DFT results

- Cl6KTl2V (R-3): r2SCAN+U+rVV10 other spins edge below the valence band top 0.63 eV, other spins edge above the conduction band bottom 1.22 eV
- EuF2I2Sr (P4mm): r2SCAN+rVV10 other spins edge below the valence band top 3.14 eV, other spins edge above the conduction band bottom 0.27 eV
- CuNi9O10 (P-1): r2SCAN+U other spins edge below the valence band top 0.80 eV, other spins edge above the conduction band bottom 1.75 eV
- Ce2ThS5 (Pnma): r2SCAN other spins edge below the valence band top 1.00 eV, other spins edge above the conduction band bottom 0.29 eV
- MnMoO6Ti (P42nm): r2SCAN+U other spins edge below the valence band top 0.82 eV, other spins edge above the conduction band bottom 1.19 eV
- CrSbSe3 (P21/m): r2SCAN+rVV10 other spins edge below the valence band top 0.10 eV, other spins edge above the conduction band bottom 0.71 eV
- CaBi2GaO6 (R3): r2SCAN other spins edge below the valence band top 0.27 eV, other spins edge above the conduction band bottom 3.20 eV
- Ag6F12La (R-3): r2SCAN other spins edge below the valence band top 0.28 eV, other spins edge above the conduction band bottom 2.31 eV